amorphous HfO2 with 6.7 OH per nm², recoil ejection of Hf(OH) from the surface, kick along the outward normal to the group Hf(OH) as a whole, which has 5 Hf-O bonds to the surface and whose Hf lies 3.64 Å below the highest atom, 1.19 nm² cell at 0 K, one trajectory after a recoil of 21.96 eV
functional: r²SCAN molecular dynamics
remark: may be off, as the trajectory didn't conserve energy well; a learned potential made the glass
angle of departure from the surface normal as the recoiling HfO(OH)$_{3}$ comes clear: 12 °
lateral kinetic energy of HfO(OH)$_{3}$ as it clears the surface: 0.15 eV
kinetic energy of HfO(OH)$_{3}$ in its center-of-mass frame as it clears the surface: 2.55 eV
kinetic energy E$_{k}$ of the slab as the HfO(OH)$_{3}$ comes free of the surface: 1.99 eV
largest slab-atom displacement at the moment the ejected HfO(OH)$_{3}$ comes clear: 1.30 Å